{"formula": "In3YLa2S6", "sg": "C2/m", "xc": "PBEsol", "volume [Å³/atom]": 26.6}
{"formula": "Cd5Zn2S6Se", "sg": "R3m", "xc": "r2SCAN", "lattice constant a [Å]": 4.078, "lattice constant c [Å]": 70.41}
{"formula": "Co3Ni2AgAl15", "sg": "Cm", "xc": "MACE-MPA-0 (machine-learned potential)", "bulk modulus [GPa]": 100}
{"formula": "Pt2ZnGa2", "sg": "P4/mbm", "case": "(100) surface, 3.5 Å film", "xc": "HISS", "calculated band gap [eV]": 0.00}
{"formula": "In3AgAu2Y2Ca", "sg": "Imm2", "xc": "LDA", "density of states within about 0.4 eV of the Fermi level [states/eV per atom]": 0.463}
{"formula": "dipalladium silicide", "sg": "P31m", "xc": "r2SCAN", "density of states within about 0.4 eV of the Fermi level [states/eV per atom]": 0.215}
{"formula": "Sn4AgPd2", "sg": "C2/m", "xc": "PBEsol", "volume [Å³/atom]": 21.6}
{"formula": "Al4PtRh3", "sg": "P4/mmm", "case": "neutral Pt-on-Al antisite defect (Pt_Al) (next to 8 Rh), calculated in a cell of 32 atoms", "xc": "r2SCAN+SOC", "density of states within about 0.4 eV of the Fermi level [states/eV per atom]": 0.385}
{"formula": "Co4LaCaP4 (101) surface", "sg": "P4/mmm", "case": "14.2 Å thick layer", "xc": "vdW-DF-C09", "density of states within about 0.2 eV of the Fermi level [states/eV per atom]": 0.651, "spin polarisation near the Fermi level [%]": 11.24, "largest spin moment on one atom [μB]": 0.544}
{"formula": "NiPd2Fe", "sg": "P2/m", "case": "neutral Ni-on-Pd antisite defect (Ni_Pd) (next to 2 Fe, 4 Ni and 6 Pd), calculated in a cell of 32 atoms", "xc": "EV93", "density of states within about 0.4 eV of the Fermi level [states/eV per atom]": 0.961, "spin polarisation near the Fermi level [%]": -65.00, "net spin moment of the cell [μB]": 34.61, "largest spin moment on one atom [μB]": 3.094}
{"formula": "Cu6ZrHf", "sg": "R-3", "xc": "MACE-MPA-0 (machine-learned potential)", "volume [Å³/atom]": 14.6}
{"formula": "TiAl2", "sg": "P63/mmc", "case": "(10-10) surface, 13.2 Å film", "xc": "r2SCAN", "mean distance to the nearest neighbour [Å]": 2.637, "distance between the film's outermost nuclei [Å]": 12.36, "shortest distance between two atoms [Å]": 2.410}
{"formula": "zinc telluride", "case": "Ir replacing Zn (Ir_Zn), site fraction 1/16", "xc": "PBEsol", "remark": "doubtful: the cell isn't fully relaxed", "net spin moment of the cell [μB]": 1.889, "largest spin moment on one atom [μB]": 0.807}
{"formula": "W5MoSrS8", "sg": "P1", "xc": "PBEsol", "density of states within about 0.4 eV of the Fermi level [states/eV per atom]": 0.517, "energy of mixing from SrMo6S8 and SrW6S8 in the R-3 structure [meV/atom]": -2.921}
{"formula": "InSbSTe2", "sg": "Pm", "xc": "HSEsol", "calculated smallest direct gap [eV]": 0.827}
{"formula": "hexagonal InGaO3", "sg": "P63/mmc", "case": "Ni substituting for Ga, 1 in 8", "xc": "r2SCAN", "substitution energy [eV]": 3.72}